First-principles data

Calculations on Mg2Sb2S4BrCl (Cm) with vdW-DF3-opt1 yield a computed smallest direct gap of 2.060 eV.
With HSE06, we obtain for K3NaZn2Se4 (Cm) a computed smallest direct gap of 3.023 eV and a hole mass (harmonic mean over directions) of 0.849 m_e.
Calculations on CdCu2GeTeSe3 (Cm) (on the lattice of MgCu2GeTeSe3) with HSE06 yield a computed smallest direct gap of 0.866 eV.
With HSE06, we obtain for MgCd3S3Se (P3m1) (at 1 GPa) a computed smallest direct gap of 2.043 eV.